First-principles data

We ran r²SCAN+rVV10 on a free-standing (010) film of 6 cation layers cut from polar orthorhombic (Pmn21) HfO2 (indexed on a 3.4 × 5.1 × 3.8 Å cell, with 2 H2O taken up on each face per 26 Å² cell) (remark: not checked against measurements; sensitive to the arrangement of H) and found that its absolute vacuum-level difference between the two surfaces is 0.01 eV and its IP − IP_bare (each from the bulk valence band edge and averaged over both faces) is -1.99 eV.
We ran LAK ΔSCF on r²SCAN geometries on an In atom (neighbours O at 2.05, 2.08, 2.09, 2.14 and 2.29 Å; nearest metal Ga at 3.03 Å; 2.59 Å from the defect) at an O vacancy (charge +2; the missing O was bonded to 1 In, 1 Ga and 1 Zn; nearest metals Zn at 1.8 Å, Ga at 2.0 Å, In at 2.6 Å, In at 3.3 Å and In at 3.4 Å) in a-InGaZnO (In:Ga:Zn = 3:1:2) (remark: not checked against measurements; a learned potential made the glass; the structure isn't a minimum in HSE06; without the cell's charged background, about 0.2 eV higher per unit of positive charge) and found that its ΔBE(In 3d) relative to the In mean in the defect-free film is 0.30 eV.
We ran HSE06 on r²SCAN+rVV10 geometries on Er-doped, O-deficient tetragonal HfO<sub>2</sub> (P42/nmc) with Er on 6.25% of cation sites and compensating vacancies on 1.56% of O sites (polar-phase (001) in-plane lattice, ε<sub>∥</sub> = 0%, this phase in its lowest-energy epitaxial orientation, single quasirandom Hf<sub>30</sub>Er<sub>2</sub>O<sub>63</sub> supercell) (remark: not checked against measurements; the tetragonal cell is distorted, and is tetragonal only on average; 4f levels left out) and found that its energy of the highest filled state with respect to the polar Pca2_1 film's, with the anions as the alignment reference is -0.08 eV and its CBM relative to the polar Pca21 film's CBM, anion-aligned is 1.09 eV.
When Na incorporated on the Ta sublattice (NaTa) in C1 Ta2 [No. 164] is calculated with optB86b-vdW on r²SCAN geometries (remark: not checked against measurements), the dissolution energy of Na with elemental bulk Na and Ta as reference states is 4.60 eV.
We ran rev-vdW-DF2//r²SCAN+rVV10 on the etch step CCl4(g) → CCl3 (near the surface, with no covalent bond to it) + Cl (on 1 Ti), with the surface's Ti-O and Ti-O parted, where the CCl3 is held as a cation (CCl4 breaking its C-Cl bond) on pristine anatase TiO<sub>2</sub>(001) (surface unit cell of 1.28 nm²) (remark: not checked against measurements; the saddle may be that of another motion; the surface is metastable, as it has a lower form) and found that its energy barrier from the adsorbed state is 0.85 eV, its E<sub>TS</sub> relative to the separated reactants is 0.37 eV, its reverse reaction barrier is 0.33 eV and its highest overall barrier between any state and a later state on the energy profile is 0.85 eV.
We ran HSE06+D3(BJ) on an O vacancy near the interface of amorphous Al<sub>2</sub>O<sub>3</sub> on one-layer MoS<sub>2</sub> (6.2 Å into the amorphous Al2O3 from interface 1, total charge 0, reaction: the O vacancy + H2 → 2 H on its cations) (remark: one path at one site in one model; may include a change elsewhere in the stack; more than one step, with one saddle converged; not checked against measurements) and found that its transition-state energy, E<sub>TS</sub>, with the bare neutral site and H<sub>2</sub> in the gas phase as the energy zero is 0.75 eV.
We ran r²SCAN on the Sn–As complex (SnSi–AsSi) in α-quartz SiO<sub>2</sub> [No. 154] (most favourable atomic arrangement for each defect charge) (remark: not checked against measurements) and found that its relaxation volume ΔV<sub>rel</sub> of the +1 charge state, Fermi energy at the valence band edge is 7.6 Å³, its relaxation volume for q = +1, E<sub>F</sub> at the CBM is 22.5 Å³, its change in formation energy per unit tensile biaxial strain in the (001) plane for charge state +1 with the Fermi level at the valence band maximum is -20 meV/%, its lowest slope of formation energy vs. tensile strain among defect orientations, uniaxial stress along [100], charge +1, Fermi level at the valence band maximum is -39 meV/% and its formation energy change per unit tensile strain under [100] uniaxial stress, highest value over orientations, q = +1, E<sub>F</sub> at the valence band maximum is 37 meV/%.
We ran HSE06 ΔSCF on r²SCAN+rVV10 geometries on a C atom (in C12H33N4Zr; bonded to 3 H and N; C-N 1.44 Å; one of 3 alike) of reacted Zr(NEtMe)4 (turned into C12H33N4Zr (with H from the slab, on O)) on (0001) surface of β-Si<sub>3</sub>N<sub>4</sub> with OH and NH coverages of 6.0 and 6.0 nm⁻² (at a coverage of 0.67/nm²) (remark: its lab check passed, but had no case like this; the surface is metastable, as it has a lower form; other products may be lower) and found that its C 1s core-level binding energy (CLBE, from the surface's pre-adsorption vacuum level, aligned to one measured peak) is 290.74 eV.
We ran r²SCAN-D4/SMD//B3LYP-D4 on H<sub>3</sub>O⁺-mediated hydrolysis of the Si–O bond of Si(OH)<sub>3</sub>-OH in water (microsolvated by 6 extra waters, 1 mol/L etchant, associative route) (remark: this method missed its lab check; probably too high, as the hydronium must stay beside the bond) and found that its ΔG‡ at 25 °C (maximum rise in G from the reactants or any prior minimum) is 58.3 kJ/mol and its base-10 logarithm of the per-bond Eyring rate in s⁻¹ at 25 °C and an etchant concentration of 1 mol L⁻¹ is 2.6.
We ran binary-encounter-Bethe (BEB) theory on G0W0 levels//ωB97X-D3(BJ) on gaseous SeH(iPr) (name: hydrido(isopropyl)selenium) (remark: not checked against measurements) and found that its ⟨σ<sub>ion</sub> v⟩ for Maxwellian electrons at kT_e = 2 eV is 5.3e-16 m³/s, its ⟨σ<sub>ion</sub> v⟩ for Maxwellian electrons at kT_e = 3 eV is 3.7e-15 m³/s, its ⟨σ<sub>ion</sub> v⟩ for Maxwellian electrons at kT_e = 5 eV is 2.2e-14 m³/s and its ⟨σ<sub>ion</sub> v⟩ for Maxwellian electrons at kT_e = 10 eV is 1e-13 m³/s.
When an O vacancy holding one H (charge 0; as H on metal; the missing O was bonded to 1 Ga and 3 Zn; nearest metals Zn at 1.6 Å, Ga at 1.8 Å, Zn at 2.2 Å, Zn at 2.7 Å and Zn at 3.5 Å) in a-InGaZnO (In:Ga:Zn = 1:3:6) is calculated with HSE (remark: not checked against measurements; a learned potential made the glass), the energy above the average of the two neighbouring charge states (positive values indicate a form that is never stable) is 0.66 eV.
We ran RPBE on r²SCAN geometries on Ge incorporated on the Hf sublattice (GeHf) in Hf1 N1 [No. 225] (chemical potentials bounded by the elemental phases or spontaneous vacancy formation, competing compounds not considered) (remark: not checked against measurements) and found that its dissolution energy of Ge from bulk Ge (Hf-rich) is 4.39 eV and its dissolution energy of Ge from bulk Ge (N-rich) is 3.62 eV.